RPBE gives NaAu2Cu2P4 [#164] (remark: doubtful) a density of electronic states g(E) within roughly 0.2 eV on either side of the Fermi level of 0.427 states/eV per atom. LAK predicts that HfZr2TiN4 [#10] has a density of electronic states g(E) within roughly 0.2 eV on either side of the Fermi level of 0.377 states/eV per atom. DFT-LDA predicts that Ru2PtNi [#65] (on the lattice of Fe2PtNi) has a density of electronic states g(E) within roughly 0.2 eV on either side of the Fermi level of 1.408 states/eV per atom, a Fermi velocity averaged over the Fermi surface of 3.730 10⁵ m/s and a maximum local spin moment of 0.000 μ_B. GGA-PBE predicts that TiMo3Ru4 [#65] (on the lattice of TiNb3Ru4) has a density of electronic states g(E) within roughly 0.2 eV on either side of the Fermi level of 0.732 states/eV per atom. r²SCAN predicts that L12 Au3Ni (at 2 GPa) (remark: doubtful) has a density of electronic states g(E) within roughly 0.2 eV on either side of the Fermi level of 0.565 states/eV per atom. GGA-PBE predicts that PtFe2 [#12] has a density of electronic states g(E) within roughly 0.2 eV on either side of the Fermi level of 0.833 states/eV per atom, a near-E_F spin polarization of -58.43 % and a maximum local spin moment of 2.773 μ_B. r2SCAN+SOC gives Pt7Li [#225] a density of electronic states g(E) within roughly 0.2 eV on either side of the Fermi level of 1.096 states/eV per atom. GGA-PBEsol predicts that Li2IrZn [#216] has a density of electronic states g(E) within roughly 0.2 eV on either side of the Fermi level of 0.307 states/eV per atom, a Fermi velocity averaged over the Fermi surface of 6.061 10⁵ m/s, a shear modulus (VRH average) of 35.11 GPa, a VRH Young's modulus of 93.79 GPa, an elastic tensor component C11 of 110.3 GPa and an elastic tensor component C12 of 87.47 GPa. GGA-PBE predicts that hcp Li (remark: doubtful) has a density of electronic states g(E) within roughly 0.2 eV on either side of the Fermi level of 0.483 states/eV per atom and a Fermi velocity averaged over the Fermi surface of 7.645 10⁵ m/s. In the lab, unstrained AuMn (CsCl type, tetragonally distorted at room temperature, P4/mmm) shows an ordered moment of 4.6 μB (for Mn, extrapolated to 0 K). GGA-PBE gives AuMn [#221] (on the lattice of AuZn) a density of electronic states g(E) within roughly 0.2 eV on either side of the Fermi level of 0.536 states/eV per atom, a Fermi velocity averaged over the Fermi surface of 6.930 10⁵ m/s, a near-E_F spin polarization of -41.01 % and a maximum local spin moment of 4.203 μ_B. GGA-PBE predicts that Pd2Au3In2Si3 [#10] (remark: doubtful) has a density of electronic states g(E) within roughly 0.2 eV on either side of the Fermi level of 0.334 states/eV per atom. GGA-PBE gives Ti2ZnSn [#47] (at 3 GPa) a density of electronic states g(E) within roughly 0.2 eV on either side of the Fermi level of 0.739 states/eV per atom and a Fermi velocity averaged over the Fermi surface of 3.303 10⁵ m/s. PW91 predicts that β-tin Ge [#141] has a density of electronic states g(E) within roughly 0.2 eV on either side of the Fermi level of 0.415 states/eV per atom and a Fermi velocity averaged over the Fermi surface of 13.18 10⁵ m/s. r²SCAN predicts that ZrNb2N3 [#71] (-1.2% biaxial strain in the (100) plane) has a density of electronic states g(E) within roughly 0.2 eV on either side of the Fermi level of 0.372 states/eV per atom. DFT-LDA predicts that InBAsSb [#160] has a density of electronic states g(E) within roughly 0.2 eV on either side of the Fermi level of 0.353 states/eV per atom and a Fermi velocity averaged over the Fermi surface of 8.694 10⁵ m/s. SCAN gives L10 TiGa a density of electronic states g(E) within roughly 0.2 eV on either side of the Fermi level of 0.590 states/eV per atom and a Fermi velocity averaged over the Fermi surface of 4.907 10⁵ m/s. r²SCAN predicts that TiNbN2 [#187] has a density of electronic states g(E) within roughly 0.2 eV on either side of the Fermi level of 0.466 states/eV per atom and a Fermi velocity averaged over the Fermi surface of 3.602 10⁵ m/s. revTPSS predicts that In2PbP2 [Cmcm] (remark: doubtful: the k-mesh, or the interpolation on it, may be too coarse) has a density of electronic states g(E) within roughly 0.2 eV on either side of the Fermi level of 0.289 states/eV per atom. r²SCAN gives Ni2GeSi [Pmm2] (+1% uniaxial strain along [100]) a density of electronic states g(E) within roughly 0.2 eV on either side of the Fermi level of 0.287 states/eV per atom and a Fermi velocity averaged over the Fermi surface of 6.212 10⁵ m/s. GGA-PBEsol gives HfNbCl6 [#225] a density of electronic states g(E) within roughly 0.2 eV on either side of the Fermi level of 0.659 states/eV per atom. GGA-PBEsol predicts that Zr2NiZnGe2 [#71] (-1.6% biaxial strain in the (010) plane) has a density of electronic states g(E) within roughly 0.2 eV on either side of the Fermi level of 0.429 states/eV per atom, an energy relative to the unstrained structure of 7.482 meV atom⁻¹ and a mean biaxial stress (tension positive) of -4.593 GPa. GGA-PBEsol predicts that AuSn4 [#68] (on the lattice of NiSn4) (remark: doubtful) has a density of electronic states g(E) within roughly 0.2 eV on either side of the Fermi level of 0.388 states/eV per atom. PBE+D4 predicts that CdInTeSe [#123] (+1.5% uniaxial strain along [110]) has a density of electronic states g(E) within roughly 0.2 eV on either side of the Fermi level of 0.231 states/eV per atom, a Fermi velocity averaged over the Fermi surface of 11.15 10⁵ m/s, an energy relative to the unstrained structure of 1.781 meV atom⁻¹ and an axial stress under uniaxial loading (tensile positive) of 1.372 GPa. GGA-PBE predicts that Cd2SSe [#166] (-1.6% biaxial strain in the (0001) plane) (remark: doubtful: the average over energy may be far from the value at the Fermi level itself, and can even change the other way) has a density of electronic states g(E) within roughly 0.2 eV on either side of the Fermi level of 0.118 states/eV per atom. DFT-LDA predicts that In2PSb [#156] (-1% biaxial strain in the (0001) plane) has a density of electronic states g(E) within roughly 0.2 eV on either side of the Fermi level of 0.054 states/eV per atom, an energy relative to the unstrained structure of 2.084 meV atom⁻¹ and a mean biaxial stress (tension positive) of -1.162 GPa. GGA-PBEsol gives α-Ti [#194] a density of electronic states g(E) within roughly 0.2 eV on either side of the Fermi level of 1.068 states/eV per atom and a Fermi velocity averaged over the Fermi surface of 2.742 10⁵ m/s. BLYP gives Pd2Ni2GeSi3 [#6] (+0.5% biaxial strain in the (001) plane) a density of electronic states g(E) within roughly 0.2 eV on either side of the Fermi level of 0.315 states/eV per atom. optB88-vdW gives TiCl2 [P-3m1] a density of electronic states g(E) within roughly 0.2 eV on either side of the Fermi level of 0.686 states/eV per atom and a near-E_F spin polarization of 14.25 %. GGA-PBE predicts that In2Sn5 [#12] (+2% uniaxial strain along [100]) has a density of electronic states g(E) within roughly 0.2 eV on either side of the Fermi level of 0.510 states/eV per atom. PBE+D3(BJ) predicts that InGaAsSb [#160] (+2% biaxial strain in the (0001) plane) has a density of electronic states g(E) within roughly 0.2 eV on either side of the Fermi level of 0.090 states/eV per atom. GGA-PBE predicts that Hg4SeSTe2 [#123] has a density of electronic states g(E) within roughly 0.2 eV on either side of the Fermi level of 0.541 states/eV per atom. GGA-PBEsol predicts that Pt7Sb [#225] (remark: doubtful) has a density of electronic states g(E) within roughly 0.2 eV on either side of the Fermi level of 1.088 states/eV per atom.